AuIn$_5$Sc in P4/mmm, aluminum substituting for indium (Al$_{In}$) (11-fold site), 1 out of 20 by DFT-HSE06 => DOS near E$_F$ (about ±0.4 eV) 0.369 states/eV per atom
hexagonal Sb2Te in P-3m1, Lu-on-Sb substitution (site 1 of 3), site fraction 1/24 by rVV10 => DOS near E$_F$ (about ±0.4 eV) 0.269 states/eV per atom